Computed values

When tris(tert-butoxy)(hydroxy)silane adsorbed on amorphous Si3N4 with 4.3 NH2 and 4.3 NH per nm² (1.16 nm² cell, gas at 10 Pa) is calculated with transition-state theory on optB88-vdW//r²SCAN+rVV10 (remark: not checked against measurements; crowded by its periodic images; one patch of a glass that a learned potential made; the slab has a lower form), the log10 of the equilibrium fractional coverage by the intact molecule, ignoring reactions (250 °C) is -0.3.
We ran optB86b-vdW on r²SCAN geometries on Ir diffusion via vacancies in Al3Sc (space group Pm-3m) (substituting for Al, as a complex with a vacant Al site) (remark: the same calculation in r2SCAN missed its lab check) and found that its activation energy of diffusion at a fixed vacancy concentration is 1.90 eV.
When F2 on p(2×2)-O/Ru(0001), 0.25 ML O in hcp hollows (coverage 0.99 per nm², reacted: split into 2 × F (on Ru), 1 F-F bond opened) is calculated with RPBE (remark: not checked against measurements), the reactive adsorption energy from the gas (negative if exothermic) is -5.47 eV.
We ran HISS on an O vacancy with 2 N in place of 2 O beside it near the interface of amorphous Al2O3 on bixbyite In2O3(001) (0.0 Å inside the bixbyite In2O3 layer, measured from interface 1) (remark: one site in one model; one charge is only metastable; includes a wider rearrangement of the stack; the same calculation in HSE06 missed its lab check) and found that its transition level above valence band of bixbyite In2O3 (+3/+2) is 3.64 eV.
We ran r²SCAN+rVV10 on the band of the Si-O stretch of OH bonded to Si (mixed with the motion of the slab's own bonds; one mode per cell) at the reacting site after the step O-H* + SiPh(OMe)3 → O-SiPh(OMe)2* + MeOH on SiO2 (amorphous, surface OH: 4.1 nm⁻²) (slab model with a cell area of 1.5 nm²) (remark: not checked against measurements; one small patch, and a learned potential made the glass; the product may have lower forms) and found that its infrared intensity (per cell, field normal to the surface) is 42 km/mol.
When a surface O atom (bonded to H and 3 Mg, and to Hf of the adsorbate; donating an H bond to Cl; 0.2 Å above the adsorbate-free surface's top heavy atom; one of 3 alike) beside intact adsorbed HfCl4 on hydroxylated MgO(111) surface with 13.1 bridging OH groups per nm² (adsorption density 1.09 nm⁻²) is calculated with PBEsol ΔSCF on r²SCAN+rVV10 geometries (remark: its lab check passed, but had no case like this), the core-level O 1s binding energy (from the vacuum level of the adsorbate-free surface, calibrated to one measured line) is 534.34 eV and the core-level O 1s binding-energy shift (relative to the substrate's own line) is 1.98 eV.
We ran LAK on r²SCAN geometries on a Zn atom (bonded to 4 O; 3.38 Å from the defect) at an O vacancy holding one H (charge +1; as H on metal; the missing O was bonded to 1 In, 2 Ga and 1 Zn; nearest metals Ga at 1.7 Å, In at 2.5 Å, Ga at 2.6 Å, Zn at 2.7 Å and Ga at 3.4 Å) in InGaZnO4 in a low-density amorphous state at 5.53 g/cm³ (remark: such values missed their lab check; a learned potential made the glass) and found that its quadrupole coupling C_Q of ⁶⁷Zn is -22.8 MHz.
When the reaction [C5HF6O2]* + Mo(CO)6 → [C5HF6O2]Mo(CO)5* + CO at a full inhibitor layer of hexafluoroacetylacetone (enol) (bound by Hhfac → C5HO2F6* + ½ H2; 2.0 per nm²) on clean W(110) (1.48 nm² periodic slab model) is calculated with rev-vdW-DF2//r²SCAN+rVV10 (remark: not checked against measurements; the top may be a constrained point on the way into the layer), the transition-state energy (relative to the separated reactants) is 0.54 eV.
When Rh-on-Rh(111) thermal ALD with cyclopentadienyl(butadiene)rhodium dosed first, NH3 second and H2 third (doses: 10 Pa for 2 s then 100 Pa for 10 s then 100 Pa for 10 s, with 5 s purges) is calculated with a mean-field microkinetic model on r²SCAN+rVV10//rev-vdW-DF2 (worse than guessing on published processes) (remark: this model missed its lab check; the precursor already loosens a ligand as it lands; the model has no sink for the precursor's carbon, so any that stays limits growth; the slab's lower magnetic state isn't used; no growth of Rh; that may be false, as this functional puts deposition too far uphill; a gap in growth may be false, as a full layer can jam in the model), the net Rh growth per cycle (100 °C) is 0.00 atoms/nm².
When the reaction Si-O + HCl → Si-Cl + H-O of one molecule with one Si-O bond in amorphous SiO2 network averaging 1/6 OH group per Si atom (model stoichiometry Si36O75H6) (for one 1.61 Å Si–O bond selected for low product energy, attacked Si coordinated by 4 O, leaving O by 2 Si, Si–O–Si angle 141°) is calculated with rev-vdW-DF2 on r²SCAN+rVV10 geometries (remark: not checked against measurements; the glass is a bond-switching model), the energy of the molecule beside the bond before it reacts (relative to the free gas and the empty glass) is -0.12 eV.
When the reaction SiH4(g) → SiH3* + H* (dissociative adsorption) at the two atoms of one dimer (bare Si and bare Si) on Si(001)-2×1, clean, simulated with four surface dimers per cell (1.18 nm² simulation cell) is calculated with r²SCAN+rVV10 (remark: not checked against measurements), the adsorption energy before reaction (negative if bound) is -0.40 eV and the reaction energy (from the separated reactants to the product) is -2.23 eV.
We ran rev-vdW-DF2 on the reaction TiCpNCl* → TiNCl* + (Cp)* on N/Ti-terminated TiN(100) (remark: this method missed its lab check; DFT didn't follow the whole path) and found that its activation barrier from the adsorbed reactant is 1.36 eV.
When the reaction SbO2⁺(g) → SbO⁺(g) + O(g) is calculated with ωB97M-V//ωB97X-D3(BJ) (remark: not checked against measurements; a ground state's spin is unsure), the dissociation energy at 0 K is 1.11 eV.
We ran a collision-limit estimate on r²SCAN-D4//PBE0-D3(BJ) with Lindemann falloff on the gas-phase reaction Al(CH2CHCH2)(CH3)2 → Al(CH3)2 + CH2CHCH2 (remark: not checked against measurements) and found that its log10 of an upper bound on the rate constant in s⁻¹ (300 °C, in 100 Pa of N2) is -5.4.
We ran HISS + one-dimensional multiphonon theory with HSE06 coupling on Pt_{Ga} in GaN (total magnetic moment 2 μB for q = -1 and 1 μB for q = -2) (remark: the carrier changes its orbital on the way; such values missed their lab check badly, and real capture can be far faster) and found that its direct multiphonon capture cross-section at 300 K (electron capture at charge -1) is 1e-16 cm².
We ran harmonic transition-state theory on r²SCAN+rVV10//rev-vdW-DF2 on the reaction Mo((CH3)3CN)2(N(CH3)2)2* + O* → Mo((CH3)3CN)2(CH3NCH2)(N(CH3)2)* + OH* on Mo(110) (remark: the same calculation in rev-vdW-DF2 missed its lab check on barriers) and found that its log10 of the forward rate constant in s⁻¹ (200 °C, per site at unit coverages) is -1.6, its log10 of the forward rate constant in s⁻¹ (300 °C, per site at unit coverages) is 0.9, its log10 of the forward rate constant in s⁻¹ (400 °C, per site at unit coverages) is 2.7 and its log10 of the backward rate constant in s⁻¹ (300 °C, per site at unit coverages) is 1.6.
We ran r²SCAN-D4//ωB97X-D3(BJ) on the gas-phase dissociation SbMe2(SMe) → SbMe2 + SMe (remark: not checked against measurements) and found that its bond dissociation energy at 0 K is 2.45 eV.
We ran CCSD(T)//ωB97X-D3(BJ) on cleavage of the NbH–H bond in gas-phase NbH2 (remark: not checked against measurements) and found that its bond dissociation energy at 0 K is 2.72 eV.
We ran r²SCAN-D4//ωB97X-D3(BJ) on gas-phase negative ion formation via e⁻ + BOI → BO + I⁻ (remark: not checked against measurements) and found that its thermochemical threshold energy at 0 K is 0.53 eV.
When Al_{Ga} in GaSb (neutral charge state) is calculated with HSE06 (partly with r²SCAN force constants) + T-matrix (remark: not checked against measurements), the resonant phonon-scattering frequency is 2.7 THz.
When the reaction [InF4(H2O)2]⁻ + F⁻ ⇌ [InF5(H2O)]²⁻ + H2O in aqueous solution is calculated with DLPNO-CCSD(T)/CBS//B3LYP-D4 plus ωB97M-V/SMD solvation with no outer waters (remark: the same calculation in ωB97M-V/SMD missed its lab check; the method's mean absolute error on like measurements is 9.5 log units), the log10 of the binding constant at 25 °C is 11.5.
We ran one-shot HSE06 on r²SCAN+rVV10 orbitals and geometries on a free-standing (101) film of 6 cation layers cut from tetragonal (P42/nmc) HfO2 (indexed on a 3.6 × 3.6 × 5.2 Å cell, bare, doped with 1 Ta for Hf and 1 N for O per 45 Å² cell, dopants in the outermost cation layer) (remark: not checked against measurements; the doped film is only metastable; the k-mesh can miss a band edge) and found that its ionisation energy (face near the dopants) is 7.41 eV, its ionisation energy (far face) is 7.34 eV, its electron affinity (face near the dopants) is 2.30 eV, its electron affinity (far face) is 2.23 eV and its calculated band gap (counting any surface states) is 5.1 eV.
We ran HISS on amorphous Ga2O3 with one O atom replaced by N (O site, pre-defect bonds to Ga of 1.82/1.87/2.16 Å, EF = EC, vs. ½N2 and ½O2) (remark: a learned potential made the glass; not checked against measurements, and a related check on crystals missed; one site in one model) and found that its formation energy (charge +1) is 6.62 eV and its formation energy (charge -1) is 2.70 eV.
When a surface Ni atom (bonded to 4 Si, and to Br of the adsorbate; 0.2 Å above the adsorbate-free surface's top heavy atom) beside intact adsorbed SiBr4 on pristine (010) facet of Pnma NiSi (smallest lattice constant b) (adsorption density 0.89 nm⁻²) is calculated with r²SCAN on r²SCAN+rVV10 geometries (remark: the thin slab distorts; the surface is metastable, as it has a lower form; at best metastable, as a reacted form is lower), the Bader charge of Ni (ground state) is -0.41 e and the Bader charge of Ni (with the core hole, counting its charge) is -0.01 e.